We ran DD-PBE0 on HSE06 geometries on Ga on Si's site next to a vacancy of Si in diamond cubic Si (Fd-3m) (charge 0, spin 1/2, about Cs symmetry, nucleus: Si with 4 Si at 2.35 to 2.37 Å, 5.95 Å from the atom with the most spin, mean of 2 alike) (remark: the isotropic part lacks core polarization) and found that its A_iso(²⁹Si) is -14.5 MHz and its A_dip(²⁹Si) (A∥ = A_iso + 2A_dip) is -3.25 MHz.